an isolated pair of neutral Li and Re atoms, lowest electronic state found, relative to the separate atoms / scalar-relativistic PBE0 (remark: not checked against measurements; lacks spin-orbit coupling, which matters here) / interatomic potential at 1.3 Å 8.239 eV / interatomic potential at 1.4 Å 5.982 eV / interatomic potential at 1.5 Å 4.519 eV / interatomic potential at 1.6 Å 3.061 eV / interatomic potential at 1.8 Å 1.159 eV / interatomic potential at 2 Å 0.115 eV
isolated neutral Sn–Ir atom pair, lowest electronic state found, relative to the separate atoms / scalar-relativistic MP2 (remark: not checked against measurements; lacks spin-orbit coupling, which matters here) / interatomic potential at 1.8 Å 4.285 eV / interatomic potential at 2 Å -1.461 eV / interatomic potential at 2.2 Å -3.577 eV
isolated neutral Be–Pd atom pair, lowest electronic state found, relative to the separate atoms / scalar-relativistic MP2 (remark: not checked against measurements) / interatomic potential at 1.5 Å -0.550 eV / interatomic potential at 1.6 Å -1.594 eV
isolated neutral Cd–In atom pair, lowest electronic state found, relative to the separate atoms / scalar-relativistic Hartree-Fock (remark: not checked against measurements) / interatomic potential at 0.8 Å 667.5 eV / interatomic potential at 0.9 Å 422.5 eV / interatomic potential at 1 Å 275.2 eV / interatomic potential at 1.1 Å 183.4 eV / interatomic potential at 1.2 Å 120.2 eV / interatomic potential at 1.3 Å 78.03 eV
isolated neutral F–Ni atom pair, lowest electronic state found, relative to the separate atoms / scalar-relativistic LDA (remark: not checked against measurements) / interatomic potential at 0.125 Å 12007.5 eV / interatomic potential at 0.15 Å 8648.3 eV / interatomic potential at 0.2 Å 4895.4 eV / interatomic potential at 0.25 Å 3048.4 eV / interatomic potential at 0.3 Å 2044.1 eV / interatomic potential at 0.35 Å 1411.3 eV
isolated neutral Tc–Ag atom pair, lowest electronic state found, relative to the separate atoms / scalar-relativistic CCSD(T) (remark: not checked against measurements; less sure, as one determinant describes the pair poorly) / interatomic potential at 0.45 Å 3954.3 eV / interatomic potential at 1.4 Å 36.16 eV / interatomic potential at 1.6 Å 15.79 eV / interatomic potential at 2.4 Å -0.834 eV
isolated neutral Ni–As atom pair, lowest electronic state found, relative to the separate atoms / scalar-relativistic CCSD(T) (remark: not checked against measurements) / interatomic potential at 0.25 Å 9522.4 eV / interatomic potential at 0.8 Å 277.8 eV / interatomic potential at 0.9 Å 164.9 eV / interatomic potential at 1 Å 96.60 eV / interatomic potential at 1.1 Å 57.36 eV / interatomic potential at 1.2 Å 34.44 eV
an isolated pair of neutral Na and Tl atoms, lowest electronic state found, relative to the separate atoms / scalar-relativistic CCSD(T) (remark: not checked against measurements; lacks spin-orbit coupling, which matters here) / interatomic potential at 0.9 Å 183.0 eV / interatomic potential at 1 Å 119.4 eV / interatomic potential at 1.1 Å 77.20 eV / interatomic potential at 1.2 Å 50.38 eV / interatomic potential at 1.3 Å 33.37 eV / interatomic potential at 1.4 Å 22.48 eV
homonuclear pair of neutral gallium atoms in isolation, lowest electronic state found, relative to the separate atoms / scalar-relativistic MP2 (remark: not checked against measurements) / interatomic potential at 2.2 Å -1.165 eV
isolated neutral V–Sr atom pair, lowest electronic state found, relative to the separate atoms / scalar-relativistic LDA (remark: not checked against measurements) / interatomic potential at 0.25 Å 9152.7 eV / interatomic potential at 0.3 Å 6035.6 eV / interatomic potential at 0.35 Å 4128.5 eV / interatomic potential at 0.4 Å 2826.8 eV / interatomic potential at 0.45 Å 2007.0 eV / interatomic potential at 0.5 Å 1474.3 eV
isolated neutral Os–Pb atom pair, lowest electronic state found, relative to the separate atoms / scalar-relativistic r2SCAN (remark: not checked against measurements) / interatomic potential at 1 Å 363.3 eV / interatomic potential at 1.1 Å 232.5 eV
isolated neutral Cl–Cr atom pair, lowest electronic state found, relative to the separate atoms / scalar-relativistic LDA (remark: not checked against measurements) / interatomic potential at 1.1 Å 41.17 eV / interatomic potential at 1.2 Å 25.83 eV / interatomic potential at 1.3 Å 15.44 eV / interatomic potential at 1.4 Å 8.452 eV / interatomic potential at 1.5 Å 3.576 eV / interatomic potential at 1.6 Å 0.300 eV
an isolated pair of neutral Mn and Zn atoms, lowest electronic state found, relative to the separate atoms / scalar-relativistic PBE0 (remark: not checked against measurements) / interatomic potential at 0.6 Å 634.6 eV / interatomic potential at 0.7 Å 365.4 eV / interatomic potential at 0.8 Å 223.6 eV / interatomic potential at 0.9 Å 140.7 eV / interatomic potential at 1 Å 89.61 eV / interatomic potential at 1.1 Å 58.02 eV
isolated neutral Ar–I atom pair, lowest electronic state found, relative to the separate atoms / scalar-relativistic CCSD(T) (remark: not checked against measurements) / interatomic potential at 0.9 Å 261.1 eV / interatomic potential at 1 Å 180.3 eV / interatomic potential at 1.1 Å 125.9 eV / interatomic potential at 1.2 Å 87.51 eV / interatomic potential at 1.3 Å 60.33 eV / interatomic potential at 1.4 Å 41.81 eV
isolated neutral In–Lu atom pair, lowest electronic state found, relative to the separate atoms / scalar-relativistic ωB97M-V (remark: not checked against measurements) / interatomic potential at 0.9 Å 410.9 eV / interatomic potential at 1 Å 257.8 eV / interatomic potential at 1.1 Å 167.3 eV / interatomic potential at 1.2 Å 110.8 eV / interatomic potential at 1.3 Å 74.31 eV / interatomic potential at 1.4 Å 50.20 eV
isolated neutral C–Ni atom pair, lowest electronic state found, relative to the separate atoms / scalar-relativistic Hartree-Fock (remark: not checked against measurements) / interatomic potential at 0.1 Å 11830.6 eV / interatomic potential at 0.125 Å 8224.7 eV / interatomic potential at 0.15 Å 5968.2 eV / interatomic potential at 0.2 Å 3391.1 eV / interatomic potential at 0.25 Å 2081.7 eV / interatomic potential at 0.3 Å 1365.8 eV